## gas-phase abstraction WH2Cp2 + O → WHCp2 + OH
PBE0-D3(BJ)//ωB97X-D3(BJ) results
remark: the same calculation in ωB97M-V missed its lab check on activation energies; the saddle lies below the separated products; strong spin-orbit coupling is left out
activation enthalpy at 298 K relative to the separated reactants on the triplet surface: -168.1 kJ mol⁻¹

## Zr at an W site in a-W50Si20N30, mean value over the sites sampled
RPBE on r²SCAN geometries results
remark: not checked against measurements; a learned potential made the glass; some hops end in hardly any well; sites were chosen for an easy hop of the host's atom
activation barrier for a jump into an adjacent vacant W site: 0.71 eV

## trivalent carbon defect bonded to three silicon atoms near the interface of SiO2 on the polar faces of 4H-SiC, 0.8 Å into the 4H-SiC from interface 2, the C face, (000-1), of 4H-SiC against SiO2, total charge 0, reaction: C-H + NH3 → C-NH2 + H2
HISS + transition-state theory with a kT/h prefactor results
remark: one path at one site in one model; an end point may not be fully relaxed; not checked against measurements
base-10 logarithm of the zero-point-corrected forward rate in s⁻¹ at 125 °C: -52.0
base-10 logarithm of the zero-point-corrected forward rate in s⁻¹ at 400 °C: -25.2
log10 of the backward rate constant in s⁻¹, including ZPE correction, at 125 °C: -33.2
log10 of the backward rate constant in s⁻¹, including ZPE correction, at 400 °C: -14.1

## Ru(0001) with one hcp-bound O atom per four top-layer Ru atoms (2×2 periodicity), surface Ru atom (bonded to H, O and 9 Ru; 1.1 Å below the adsorbate-free surface's top heavy atom; one of 2 alike) beside reacted dicobalt hexacarbonyl tert-butylacetylene (split into C12H9Co2O6 (on O and Ru) and H (on Ru)), 0.57 nm⁻² coverage
r²SCAN ΔSCF on r²SCAN+rVV10 geometries results
remark: its lab check passed, but had no case like this; other products may be lower
binding energy of the Ru 3d5/2 photoemission line (zero at the Fermi level, calibrated using one measured line): 280.05 eV
Ru 3d5/2 core-level shift with respect to the substrate line: 0.06 eV
initial-state component of the Ru 3d5/2 binding energy shift with respect to the substrate line: 0.13 eV
final-state term of ΔEB(Ru 3d5/2) relative to the substrate peak: -0.07 eV

## Sb at an Ti site in a-TiSi, mean value over the sites sampled
r2SCAN results
remark: not checked against measurements; a learned potential made the glass
substitutional energy with respect to bulk antimony and bulk titanium: 2.26 eV

## In-Ga-Zn oxide (amorphous, 4:1:1 metal atomic ratio), H atom (of a hydroxyl; nearest O at 0.979 and 2.02 Å; its O has Ga at 2.21 Å (which has 5 O), In at 2.22 Å (5 O), In at 2.32 Å (5 O)) at an O vacancy holding two H (charge +2; as one H on metal and a hydroxyl; the missing O was bonded to 3 In; nearest metals In at 2.1 Å, In at 2.1 Å, In at 2.2 Å, In at 3.0 Å and In at 3.5 Å)
r2SCAN results
remark: such values missed their lab check, which had only other elements; a learned potential made the glass; the structure isn't a minimum in HSE06
C_Q(²H): 0.257 MHz
ηQ: 0.06

## amorphous gallium zinc oxide with an atomic Ga:Zn ratio of 1:1, O atom (neighbours Ga at 1.83 Å (which has 4 O), Zn at 1.92 Å (4 O), Zn at 2.00 Å (3 O); 3.23 Å from the defect) at an O vacancy (charge 0; the missing O was bonded to 4 Zn; nearest metals Zn at 1.8 Å, Zn at 1.8 Å, Zn at 1.9 Å, Zn at 3.0 Å and Ga at 3.3 Å), 1 eV smearing, energy calibration from the experimental ZnO peak position
LAK with a full core hole on r²SCAN geometries results
remark: such values missed their lab check; a learned potential made the glass
leading-edge position of the O K-edge XAS at σ_abs = 0.25 Mb: 531.61 eV
centre of gravity of the oxygen K-edge X-ray absorption spectrum over 528–548 eV: 538.72 eV
energy of the 1st of 4 peaks in the oxygen K-edge X-ray absorption spectrum: 533.1 eV
O K-edge photoabsorption peak location (no. 2 of 4): 534.8 eV
O K-edge absorption peak energy (3rd of 4 peaks): 538.1 eV
photon energy of the 4th of 4 absorption maxima at the oxygen K edge: 545.4 eV

## alpha-alumina [R-3c], lanthanum-on-aluminum substitution complexed with a carbon-on-oxygen substitution, charge -1, spin 1/2, about C1 symmetry, nucleus: La with 7 O at 2.15 to 3.03 Å and 1 C at 2.32 Å, part of the defect, 2.32 Å from the atom with the most spin
PBEsol on HSE06 geometries results
remark: the isotropic part lacks core polarization
¹³⁹La isotropic hyperfine coupling constant: 541 MHz
anisotropic ¹³⁹La hyperfine coupling constant b (A∥ = a + 2b): 66.6 MHz

## single Ag impurity in organosilicate low-k glass (SiCOH) with one methyl group for each three Si, q = 0, mean over supercells
r²SCAN+rVV10 on r²SCAN geometries results
remark: not checked against measurements; the glass is a bond-switching model; a lower path may be missing
barrier to diffuse 10 Å from its lowest-energy site: 0.42 eV

## rock salt Al0.67Sc0.33N with As on 8.33% of the anion sites, 0 GPa, Al32Sc16N44As4 quasirandom supercell, single configuration
HSE06 on r²SCAN+rVV10 geometries results
remark: this method missed its lab check
theoretical band-gap energy (counting any defect levels): 1.12 eV

## TiO2(110) (rutile, clean surface), N atom (in C2H6N; bonded to 2 C, and to Ti of the surface) of reacted Hf(NMe2)4 (split into C6H18HfN3 (on O and Ti) and C2H6N (on Ti)), 0.87 nm⁻² coverage
r²SCAN ΔSCF on r²SCAN+rVV10 geometries results
remark: not checked against measurements; other products may be lower
N 1s CLS vs. the N site with one Hf and 2 C as bonded neighbours in gas-phase TDMAHf: 0.73 eV
nitrogen 1s chemical shift (initial-state part, relative to nitrogen bonded to 2 C and Hf in TDMAH vapour): 2.41 eV
final-state contribution to the N 1s binding energy shift relative to N bonded to 2 C and Hf in gas-phase Hf(NMe2)4: -1.68 eV

## h-boron nitride [P63/mmc], boron-on-nitrogen antisite complexed with an aluminum-on-boron substitution, at the measured lattice, charge +1, spin 1/2, about Cs symmetry, nucleus: Al with 3 N at 1.77 to 1.99 Å, part of the defect, 2.19 Å from the atom with the most spin
DD-PBE0 on HSE06 geometries results
remark: the isotropic part lacks core polarization
isotropic component of the aluminum-27 hyperfine interaction: 161 MHz
²⁷Al anisotropic hyperfine constant b (A∥ = a + 2b): 17.0 MHz

## pristine monoclinic ZrO2(-111), Cl atom (in Cl2Si; bonded to Si; one of 2 alike) of the adsorbed product of the step SiCl3* → SiCl2* + Cl* (earlier: Si2Cl6 dissociates at its bond to SiCl3; SiCl3 = trichlorosilyl), 0.75 nm⁻² coverage
HSE06 ΔSCF on r²SCAN+rVV10 geometries results
remark: its lab check passed, but had no case like this; the product may have lower forms
Cl 2p3/2 binding energy (referenced to the vacuum level of the adsorbate-free surface, calibrated to one measured line): 204.43 eV

## exchange reaction HfH2F2(g) + BH3(g) → HfH3F(g) + BH2F(g)
ωB97X-D3(BJ) results
r(Hf–F) of the reacting bond in the first reactant: 1.89 Å
Mayer bond order of the reacting Hf-F bond in the first reactant: 1.01
net charge on the Hf atom in reactant 1 by Hirshfeld partitioning: 0.87 e
second reactant's reacting B–H bond length: 1.20 Å
Mayer bond order of the second reactant's reacting boron–hydrogen bond: 0.98
Hirshfeld charge of the boron atom in the second reactant: 0.18 e

## wurtzite ZnO containing 8.33 at.% cadmium relative to total cations, (0001) film, in-plane biaxial strain -1%, a single quasi-random Zn44Cd4O48 configuration
HSE06 on r²SCAN+rVV10 geometries results
remark: this method missed its lab check
theoretical band-gap energy (counting any defect levels): 2.34 eV

## aqueous complexation reaction [Ru(C2H3N3)(H2O)5]2+ + C2H3N3 = [Ru(C2H3N3)2(H2O)4]2+ + H2O, ligand, in any protonation state: 1,2,4-triazole
ωB97M-V/SMD//B3LYP-D4 with no outer waters results
remark: this method missed its lab check; the method's mean absolute error on like measurements is 9.3 log units
decadic logarithm of the complexation constant at 25 °C: 7.0
ΔrG° at 25 °C: -40.1 kJ mol⁻¹

## freestanding anatase (I41/amd) TiO2 (101) slab with 6 cation layers, 1 Ce_Ti in a bare 2×1 cell of 39 Å², dopants in the first subsurface cation layer
r²SCAN on r²SCAN+rVV10 geometries results
remark: the same calculation in r2SCAN+rVV10 missed its lab check
energy change on moving Ce from the film's middle to the site, negative if favorable: -0.079 eV per Ce

## amorphous In-Ga-Zn oxide (In:Ga:Zn = 3:1:1), Ga atom (bonded to 5 O at 1.89 to 2.17 Å), defect-free, quenched sample 6
r2SCAN results
remark: such values missed their lab check; a learned potential made the glass
C_Q(⁷¹Ga): 15.6 MHz
ηQ: 0.88

## single Co adatom on a coherently strained Mo bilayer on a substrate of Ta(110)
r²SCAN+rVV10 results
remark: not checked against measurements; the added element's arrangement is assumed
hopping diffusion barrier E_hop along the lowest-barrier direction: 0.422 eV

## the reaction Ni(EtCp)2* → Ni(EtCp)* + (EtCp)* on Ni/Si-terminated NiSi(111) precovered with 2.6 N(CH3)2 per nm², 1.54 nm² cell
harmonic transition-state theory on r²SCAN+rVV10//rev-vdW-DF2 results
remark: the same calculation in rev-vdW-DF2 missed its lab check on clean surfaces' barriers; a lower path may have been missed; any barrier to entering the layer is left out; only an estimate, as no saddle converged; may be too fast, as any rise to the separated fragments isn't counted
log₁₀ of the reaction probability per gas-surface collision at 300 °C, without blocking by the layer: -6.6

## m-hafnium oxide, tin-on-hafnium substitution, charge state -2
r²SCAN + T-matrix results
remark: not checked against measurements; the defect's scattering is probably a little low; a charged defect's resonance can depend on the cell's size; the host's anharmonic force constants fit less well than usual
lowest phonon resonance frequency (sharp or broad resonance) in the scattering phase shifts: 5.6 THz

## unsupported 6-cation-layer (001) slab cleaved from ferroelectric o-ZrO2 (Pca21), polar axis along c, 1×2 supercell (53 Å²) with 2 OH⁻ adsorbed on the positive surface and 2 H⁺ on the negative surface, 1 Be substituting for Zr and 1 oxygen vacancy, dopants in the outermost cation layer of the negative polar surface
one-shot HSE06 on r²SCAN+rVV10 orbitals and geometries results
remark: the same calculation in r2SCAN+rVV10 missed its lab check; includes a rearrangement of a face with the dopants in the middle
E_seg of Be from mid-film, negative = favorable: -1.268 eV per Be

## gas-phase dissociative electron attachment e⁻ + SnMe3(NSi2H6) → SnMe2(NSi2H6) + CH3⁻
CCSD(T)//ωB97X-D3(BJ) results
remark: not checked against measurements
thermochemical threshold Eth(0 K): 2.93 eV

## short-circuited W(110)/Hf0.5Zr0.5O2(001)/W(110) capacitor with a polar Pca2_1 film, d = 8 cation planes, ordered, bcc W strained to the film, ideal abrupt interfaces, one domain, P counted from cubic fluorite, top interface with Ta in place of all outermost cations and 1/2 extra O per outermost cation, polarized away from the top interface
TASK on r²SCAN+rVV10 geometries results
remark: not checked against measurements
top-interface CBO shift from the stoichiometric-interface value: 0.53 eV